Simulation summary

Compound	Symmetry	Method	Reflectance (450 nm) [%]	Reflectance (550 nm) [%]	Reflectance (633 nm) [%]	Reflectance (650 nm) [%]
Ti2Ge	I4/mcm	DFT-r2SCAN	48	53	54	54